DFT results

clean W(100) surface, one impact of a neutral 15 eV He atom, normal incidence, impact parameters 0.90 Å to top-layer W and 1.31 Å to W at depth 1.5 Å, slab at 0 K, depth measured from the topmost host atom, positive inward; r2SCAN molecular dynamics (remark: one trajectory, not a mean); distance from the projectile to its nearest atom (at 13.7 fs): 1.52 Å; distance from the projectile to its nearest atom (at 16.7 fs): 1.41 Å; distance from the projectile to its nearest atom (at 22.5 fs): 1.69 Å; distance from the projectile to its nearest atom (at 28.3 fs): 1.59 Å; distance from the projectile to its nearest atom (at 36 fs): 2.74 Å; distance from the projectile to its nearest atom (at 41 fs): 3.56 Å
gas-phase dissociative ionization e⁻ + TaMeCl2 → TaMeCl⁺ + Cl + 2 e⁻; PBE0-D3(BJ)//ωB97X-D3(BJ) (remark: not checked against measurements; a ground state's spin is unsure); thermochemical threshold energy at 0 K: 12.06 eV
Ga diffusion along the Σ9 (221)[1-10] symmetric tilt grain boundary in fcc Al; PBEsol (remark: the same calculation in r2SCAN missed its lab check); migration barrier of the pair of substitutional Ga and a vacancy on Al sites (along [1-10]): 0.24 eV; migration barrier of the pair of substitutional Ga and a vacancy on Al sites (along [11-4]): 0.24 eV; migration barrier of the Ga interstitial or interstitialcy (along [1-10]): 0.36 eV; migration barrier of the Ga interstitial or interstitialcy (along [11-4]): 0.62 eV
gaseous 4-methylamino-3-penten-2-one (Hacnac), C atom (bonded to 3 H and C; C-C 1.49 Å), isolated molecule; HSE06 ΔSCF on r2SCAN+rVV10 geometries; core-level C 1s binding energy (from the vacuum level, calibrated to one measured line): 291.14 eV; core-level C 1s binding-energy shift (relative to C bonded to 4 H in gaseous CH4): 0.30 eV
gaseous TiH2⁻, quartet, anion of: titanium dihydride; B2GP-PLYP-D3(BJ)//ωB97X-D3(BJ) (remark: the doublet is spin-contaminated, so the true gap may differ much; a ground state's spin is unsure); electronic energy of the doublet relative to the quartet: 0.07 eV
the gas-phase reaction Ta2Cl10 → 2 TaCl5; ωB97M-V//PBE0-D3(BJ) (remark: not checked against measurements); dissociation enthalpy at 298 K: 64.1 kJ/mol
gas-phase dissociative electron attachment e⁻ + GaCl2(OiPr) → GaCl(OiPr)⁻ + Cl; B2GP-PLYP-D3(BJ)//ωB97X-D3(BJ) (remark: not checked against measurements); thermochemical threshold energy at 0 K: 1.53 eV
Ir/O/Ir sandwich with fcc (111) leads and an O coverage of 3.5 atoms/nm², from bottom to top, no twist between close-packed directions, aligned leads; r2SCAN (remark: an idealized interface); net Bader charge per area of the O: -2.9 e/nm²
pair of neutral B and Ag atoms in vacuum, lowest electronic state found, head-on collision, vs. center-of-mass energy; scalar-relativistic PBE0 (remark: not checked against measurements); distance of closest approach (at 1000 eV): 0.388 Å; distance of closest approach (at 3000 eV): 0.247 Å
substitutional Cl at the O site in amorphous In<sub>2</sub>O<sub>3</sub>, mean over 4 sites with 4 In around the defect's anion, Fermi level at the conduction band minimum, against ½Cl2 and ½O2; HSE06 (remark: a learned potential made the glass; not checked against measurements; some sites trap no further electrons); formation energy (charge +1): 1.41 eV
Ag adatom on a free-standing h-BN monolayer with a 21.8° 5-7 grain boundary with B-B bonds; RPBE on r2SCAN+rVV10 geometries (remark: not checked against measurements); barrier to pass through the sheet from where it lands (from above): 5.54 eV; barrier to pass through the sheet from where it lands (from below): 5.11 eV
homogeneous gas-phase protolytic reaction between WOF<sub>4</sub> and HCl producing WOClF<sub>3</sub> and HF; transition-state theory with Eckart tunneling on ωB97M-V//ωB97X-D3(BJ) (remark: this method missed its lab check on rates); log10 of the rate constant in cm³ molecule⁻¹ s⁻¹ (100 °C, high-pressure limit): -20.3; log10 of the rate constant in cm³ molecule⁻¹ s⁻¹ (200 °C, high-pressure limit): -18.8; log10 of the rate constant in cm³ molecule⁻¹ s⁻¹ (300 °C, high-pressure limit): -17.8; log10 of the rate constant in cm³ molecule⁻¹ s⁻¹ (400 °C, high-pressure limit): -17.0